According to DFT-r2SCAN, Na3BP2 in P21/c has an average Bader volume per Na atom of 10.6 Å3, an average Bader volume per B atom of 22.3 Å3 and an average Bader volume per P atom of 41.4 Å3.